Q: What does OFR2 give for Ge2 Si2 Ta1 Ti1 (C2, monoclinic)?
A: The calculated band gap is 0.00 eV.

Q: What does r2SCAN give for Sr2BeN2 (I4/mmm) (on the lattice of Ca2BeN2)?
A: The calculated band gap is 1.45 eV.